1. (001)-cut slab of alpha-PbO$_{2}$-type GeO$_{2}$ (Pbcn) with 6 cationic layers and vacuum on both sides, 2×1 slab supercell, top and bottom each binding 5 H$_{2}$O per 46 Å² cell, (hkl) in the 4.3 × 5.3 × 4.8 Å setting: r²SCAN+rVV10 (remark: not checked against measurements) mean Bader charge of H2O bound to no cations (at the surface) 0.01 e